r2SCAN meta-GGA predicts that a dilute Sn solute in WMo in Cmmm has an enthalpy of solution of Sn of 1.16 eV, an enthalpy of solution of Sn at saturation of 1.16 eV, a volume change per Sn solute atom of 3.7 Å³ and an E_bind(Sn–vac) of 0.88 eV.